Calculated properties

* intermetallic Ta₂Mn in No. 63: DFT-r2SCAN ρλ product along the least favorable axis 22.2 ×10⁻¹⁶ Ω m²
* intermetallic V₅Cr₆Mn in No. 65: DFT-r2SCAN ρλ product along the least favorable axis 14.5 ×10⁻¹⁶ Ω m², degree of transport spin polarisation -3 %